DFT results

Crystal & Symmetry & Method & Calculated E$_{gap}$ [eV] \\
\hline
BiLiO$_2$ & Fdd2, #43 & HSE06 & 1.7 \\